Calculated properties

Na2TaNbTe4 (P-6m2) by HSE06 → calculated band gap 0.8 eV
MgIn₂Se₂S₂ (#74) by r2SCAN+rVV10 → calculated band gap 0.7 eV
GdBi23Se30S6 (Cm) by HSE06 → calculated band gap 0.8 eV
Pd₂Zn₁₁ (#217) by r2SCAN → calculated band gap 0.0 eV
LuAg₃Sb₂S₆ (#146) by HSE06 → calculated band gap 2.0 eV
GaAlSb2 (I-42d) by an optimally tuned hybrid with spin-orbit coupling → calculated band gap 1.3 eV
CuAg5Zn4Al2 (Pmm2) by PBEsol → calculated band gap 0.0 eV
Cu₆PtO₈ (#47) by r2SCAN → calculated band gap 0.0 eV
PdSc₂Te₂ (#164) by r2SCAN+rVV10 → calculated band gap 0.0 eV
SrGe₂ (#164) by HSE06 → calculated band gap 0.0 eV
ZnBe₂S₃ (#9) by r2SCAN → calculated band gap 3.9 eV
Zr₂VW₂ReO₁₆ (#1) by HSE06 → calculated band gap 3.6 eV